Calculated properties

1. Mg4SnSi [P4/mmm]: DFT (r2SCAN) (remark: doubtful: it includes the strain energy of another functional's geometry) mixing enthalpy with respect to Fm-3m Mg2Si and Fm-3m Mg2Sn 21.16 meV/atom
2. Mg8Sn3Si [#221]: DFT (r2SCAN) (remark: doubtful: it includes the strain energy of another functional's geometry) mixing enthalpy with respect to Fm-3m Mg2Si and Fm-3m Mg2Sn 14.74 meV/atom